First-principles data

rhombohedral CdZn5S6 in R3, No. 146, +3% uniaxial strain along [11-20] / GGA-PBEsol / calculated Eg (direct): 1.770 eV
tetragonal AlS (aluminium monosulfide) in I4/mmm, No. 139 / HSE / calculated Eg (direct): 2.214 eV